Co2Y3 (#58) by GGA-PBE → theoretical density 5.71 g/cc, E_compound − E_competing phases 14 meV per atom, atomisation energy per atom 4.69 eV/atom, D(E_F) 1.13 per eV per atom; vs lab value: density 5.58 g/cm³ (single crystal, X-ray density, X-ray diffraction)
Re3InTe4Br2 (#12) by r²SCAN+rVV10 → theoretical density 8.06 g/cc, atomisation energy per atom 4.28 eV/atom
Mg(NO3)2·2H2O (P21/c) by r²SCAN+rVV10 → theoretical density 2.20 g/cc, E_compound − E_competing phases -11 meV per atom, atomisation energy per atom 3.95 eV/atom; vs lab value: density 2.0256 g/cm³ (298 K)
PtNa2S2 (#71) by r²SCAN → theoretical density 5.09 g/cc, E_compound − E_competing phases 17 meV per atom, atomisation energy per atom 3.76 eV/atom
Co2YB6 (#65) by GGA-PBE → theoretical density 5.60 g/cc, E_compound − E_competing phases 55 meV per atom, atomisation energy per atom 6.20 eV/atom, D(E_F) 0.47 per eV per atom
CoRbBr3 (#140) by r²SCAN+rVV10 → theoretical density 4.65 g/cc, E_compound − E_competing phases 48 meV per atom, atomisation energy per atom 3.20 eV/atom
MgO2H2(O2) (P21/c) by r²SCAN → theoretical density 2.74 g/cc, E_compound − E_competing phases 291 meV per atom, atomisation energy per atom 3.59 eV/atom
Ga2Mn3Y3Si (#189) by r²SCAN → theoretical density 5.49 g/cc, E_compound − E_competing phases 26 meV per atom, atomisation energy per atom 4.14 eV/atom, D(E_F) 0.46 per eV per atom